DFT results

Cu (space group Fm-3m), Ti-N pair (Ti on Cu's site and interstitial N), 108-site supercell by r²SCAN => d(Ti–N) in the lowest-energy structure found 1.83 Å
B–N bond scission of BN* to B* + N* over the Co/Si termination of CoSi(100) by harmonic transition-state theory on r2SCAN+rVV10//rev-vdW-DF2 (remark: the same calculation in rev-vdW-DF2 missed its lab check on barriers; the energy of spin polarization is rev-vdW-DF2's; the saddle has no imaginary mode on a rigid slab; the slab's lower magnetic state isn't used) => log₁₀(k_−1/s⁻¹), reverse step, per site with θ = 1 for each reacting adsorbate, T = 300 °C 8.7
aqueous [GeCl4(OH)2]²⁻, octahedral, singlet by ωB97M-V/SMD//B3LYP-D4 with no outer waters => net atomic charge of germanium from intrinsic atomic orbitals 1.24 e, mean partial charge per chlorine ligand in the intrinsic atomic orbital basis -0.56 e, average OH ligand charge (IAO) -0.51 e, IAO charge on the most positive H 0.382 e
gaseous AsCl2(OEt), name: dichloro(ethoxy)arsine by binary-encounter-Bethe (BEB) theory on Hartree-Fock orbitals with an ωB97M-V threshold (remark: not checked against measurements) => total electron impact ionisation cross-section at 12 eV 0.191 Å², total electron impact ionisation cross-section at 15 eV 1.53 Å², total electron impact ionisation cross-section at 20 eV 5.03 Å², total electron impact ionisation cross-section at 30 eV 10.2 Å², total electron impact ionisation cross-section at 50 eV 14.6 Å², total electron impact ionisation cross-section at 70 eV 15.6 Å²
H-decorated O vacancy near the interface of amorphous Al2O3 on amorphous In3GaZn2O8, depth in a-In3GaZn2O8 = 0.6 Å, relative to interface 2 by TASK (remark: one site in one model; shallow levels aren't counted; the passivant doesn't stay bonded at the defect) => stable defect charge at EF − EV = 0, with EV that of a-In3GaZn2O8 3 e, equilibrium defect charge in the n-type limit, EF = EC of amorphous In3GaZn2O8 1 e
gas-phase ligand exchange Ru(EtCp)2 + AlCl3 → Ru(EtCp)Cl + Al(EtCp)Cl2 by transition-state theory with Eckart tunneling on PBE0-D3(BJ)//ωB97X-D3(BJ) (remark: not checked against measurements; in ωB97M-V at 300 °C it's limited by the products' separation, so only an upper bound) => decadic logarithm of the reaction rate constant in cm³ per molecule per second at 100 °C in the high-pressure limit -39.5, decadic logarithm of the reaction rate constant in cm³ per molecule per second at 200 °C in the high-pressure limit -32.7, decadic logarithm of the reaction rate constant in cm³ per molecule per second at 300 °C in the high-pressure limit -28.2, decadic logarithm of the reaction rate constant in cm³ per molecule per second at 400 °C in the high-pressure limit -25.1
amorphous multicomponent oxide with In, Ga and Zn cations in a mole ratio of 1:3:2, Ga atom (bonded to 4 O; 3.24 Å from the defect) at an O vacancy (charge +2; the missing O was bonded to 1 In, 1 Ga and 1 Zn; nearest metals Zn at 2.4 Å, In at 2.9 Å, Ga at 3.2 Å, Ga at 3.3 Å and Ga at 3.4 Å) by HSE06 on r2SCAN geometries (remark: such values missed their lab check; a learned potential made the glass) => C_Q(⁷¹Ga) -29.8 MHz
amorphous In-Ga-Zn oxide (In:Ga:Zn = 4:2:3), Ga atom (bonded to 5 O; 3.25 Å from the defect) at an O vacancy holding one H (charge +1; as H on metal; the missing O was bonded to 2 In and 1 Ga; nearest metals Ga at 1.7 Å, In at 2.2 Å, In at 2.3 Å, Zn at 2.7 Å and Zn at 3.5 Å) by r²SCAN (remark: not checked against measurements; a learned potential made the glass; without the cell's charged background, about 0.2 eV higher per unit of positive charge; with the core hole its sign may differ) => Ga 1s BE shift (initial state only) vs. mean Ga BE of the defect-free film 0.11 eV, Ga 1s BE shift (initial state only, same atom, defective minus pristine) -0.20 eV
hydroxylated monoclinic HfO2(-111), with 2.3 terminal OH and 2.3 bridging OH per nm², C atom (in C5H7O2; bonded to 3 H and C; one of 2 alike) of reacted acetylacetone (enol) (split into C5H7O2 (on Hf) and H (on O)), coverage 0.76 per nm² by HSE06 ΔSCF on r2SCAN+rVV10 geometries (remark: its lab check passed, but had no case like this; other products may be lower) => C 1s core-electron binding energy (CEBE) from the adsorbate-free substrate's vacuum level on a scale anchored to one measured line 290.42 eV
MFM capacitor at 0 V (ferroelectric: Pca21 HfO2 (111), both electrodes: Rh (111)), 6 cation layers thick, fcc Rh strained to match the film, abrupt interfaces, single domain, polarization referenced to cubic fluorite by PBEsol with a finer k-mesh on r2SCAN+rVV10 geometries (remark: the same calculation in r2SCAN+rVV10 missed its lab check; includes any change in the interface's bonding) => Φn(P away from electrode) − Φn(P toward electrode) -0.09 eV
H-covered Si(111) with one adatom bound to each topmost Si, etch step (*Si)3Si• + CF3I(g) → (*Si)3SiI + CF3(g) (the dangling bond taking I from CF3I), 1.15 nm² slab model by transition-state theory on HSE06-D3(BJ)//r2SCAN+rVV10 with a ωB97M-V cluster correction (remark: r2SCAN+rVV10 missed its lab check on barriers; a barrierless path may exist; semilocal DFT tends to lower or remove radicals' barriers) => log10(r/s⁻¹) for barrier crossing per vacant site from the gas at 1 Torr and 25 °C -2.5, log10(r/s⁻¹) for barrier crossing per vacant site from the gas at 1 Torr and 250 °C -0.7, log10(r/s⁻¹) for barrier crossing per vacant site from the gas at 1 Torr and 600 °C 0.5, log base 10 of the per-second reaction rate constant of the adsorbed species at 25 °C 3.6, log base 10 of the per-second reaction rate constant of the adsorbed species at 250 °C 7.5, log base 10 of the per-second reaction rate constant of the adsorbed species at 600 °C 9.6
two-atom system of uncharged K and Ga in free space, lowest electronic state found, relative to the separated-atom limit by scalar-relativistic Hartree-Fock (remark: not checked against measurements) => interatomic potential at 1.8 Å 6.622 eV, interatomic potential at 2 Å 3.737 eV, interatomic potential at 2.2 Å 2.088 eV, interatomic potential at 2.4 Å 1.140 eV, interatomic potential at 2.6 Å 0.622 eV, interatomic potential at 2.8 Å 0.306 eV